{"formula": "Ba3SiO2", "sg": "Pm", "xc": "DFT (r2SCAN)", "calculated density [g/cc]": 5.09, "energy above the convex hull of competing phases [meV per atom]": 15, "cohesive energy (E_coh) [eV per atom]": 4.79}
{"formula": "Ga₆PdLa", "sg": "P4/mmm, No. 123", "xc": "DFT (r2SCAN)", "calculated band gap [eV]": 0.0}
{"formula": "FeCoBi₂O₆", "sg": "I4mm, No. 107", "xc": "r2SCAN+U", "mean atomic volume [Å³ per atom]": 13}
{"formula": "RuMnLiBr₆", "sg": "P3̄1c, No. 163", "xc": "r2SCAN+U+rVV10", "highest magnetic moment on any atom [μB]": 4.56, "μ_0M_s [T]": 0.00, "energy by which FM order is favored over the best competing order [meV per magnetic atom]": -2}
{"formula": "barium diselenide", "sg": "P6₃/mmc, No. 194", "xc": "HSE06+D3", "calculated band gap [eV]": 2.5}
{"formula": "cubic cesium sodium iron chloride", "xc": "DFT (r2SCAN)", "calculated density [g/cc]": 3.33, "energy above the convex hull of competing phases [meV per atom]": -5, "cohesive energy (E_coh) [eV per atom]": 3.34}
{"formula": "Gd4Si2Bi", "sg": "I-42d", "xc": "DFT (r2SCAN)", "mean atomic volume [Å³ per atom]": 27}
{"formula": "Mg₄Ni₃O₇H₂F₂", "sg": "P3m1, No. 156", "xc": "r2SCAN+U", "calculated density [g/cc]": 4.06, "energy above the convex hull of competing phases [meV per atom]": 45, "D(E_F) [per eV per atom]": 0.07}